Simulation summary

Pd4Te3SeI8 [Cm] by MACE-MPA-0+D3(BJ) (machine-learned potential) => formation energy per atom -0.45 eV per atom
trigonal SnHfMoS6 [P3m1, no. 156] by rVV10 => formation energy per atom -0.90 eV per atom
trigonal NiPtF6 [P312, no. 149] by r2SCAN-L (remark: doubtful: it includes the strain energy of another functional's geometry) => formation energy per atom -1.67 eV per atom
orthorhombic Hg2AgSb [Amm2, no. 38] by HSE06 (remark: doubtful: it includes the strain energy of another functional's geometry) => formation energy per atom 0.09 eV per atom
rhombohedral Au3VS3Te [R3m, no. 160] by OFR2 => formation energy per atom -0.29 eV per atom
monoclinic C4H6Te4 [P21/c, no. 14] by r2SCAN+D3(BJ) => formation energy per atom 0.20 eV per atom
trigonal Co4NiCu [P3m1, no. 156] by LDA => formation energy per atom 0.05 eV per atom
orthorhombic AgYS2 [Amm2, no. 38] by r2SCAN => formation energy per atom -1.54 eV per atom
orthorhombic LiCN [Pmmn, no. 59] by MACE-MPA-0 (machine-learned potential) => formation energy per atom -0.32 eV per atom [measured: LiCN (Pnma): formation enthalpy = -121 kJ/mol]
cubic CeRh3B [Pm-3m, no. 221] by PBEsol => formation energy per atom -0.73 eV per atom
IrAlO4 [I41md] by PBEsol => formation energy per atom -1.80 eV per atom
orthorhombic Cd3GeS3Te [Amm2, no. 38] by PBEsol => formation energy per atom -0.40 eV per atom
PbCdSnTe3 [Imm2] by PBEsol => formation energy per atom -0.30 eV per atom
orthorhombic YZn2Ga [Cmcm, no. 63] by PET-OMAD-S (machine-learned potential) => formation energy per atom -0.50 eV per atom
hexagonal Sc2Zn2SiGe [P-6m2, no. 187] by PBEsol => formation energy per atom -0.58 eV per atom
rhombohedral Ga5Al2P4Sb3 [R3m, no. 160] by BEEF-vdW (remark: doubtful: it includes the strain energy of another functional's geometry) => formation energy per atom -0.23 eV per atom